DFT results

* tetragonal Sr$_{2}$ScPt$_{4}$Zn$_{3}$ (No. 115), $\mathrm{Zn_{Sc}}^{0}$, vs. pure elements, 40 atoms/cell: HSE06 (remark: doubtful: it includes the strain energy of another functional's geometry) formation energy 0.82 eV
* MgScZr$_{2}$, (110) slab, around 9 angstroms thick, outermost magnesium swapped out for lithium: HSE06 E$_{vac}$ − E$_{F}$ 3.45 eV
* 4H-AgI (P63mc): r²SCAN+D3(BJ) harmonic mean of the directional hole effective masses 0.677 mₑ
* double perovskite MgLa$_{2}$GeO$_{6}$, $\mathrm{As_{O}}$, site fraction 1/18: optB88-vdW (remark: doubtful: it includes the strain energy of another functional's geometry) substitution energy E$_{sub}$ 8.00 eV
* triclinic Au$_{4}$InSi (No. 2), (100) surface plane, 4.5 Å thin film: SG4 (remark: doubtful: it includes the strain energy of another functional's geometry) specific surface energy 0.84 J m⁻²
* rhombohedral VTi$_{3}$C$_{3}$N (No. 160): HSE06 DOS within ~0.2 eV of E$_{F}$ 0.242 states/eV per atom
* tetragonal Sr$_{8}$AuAs$_{5}$ (No. 82): r²SCAN+rVV10 computed largest eigenvalue gap in the neighborhood of the Fermi level 1.172 eV, computed gap between the highest occupied and lowest unoccupied levels 1.172 eV
* matlockite-type BaFI (No. 129), (100) surface plane, 6.9 Å thin film: PBEsol computed band gap 3.25 eV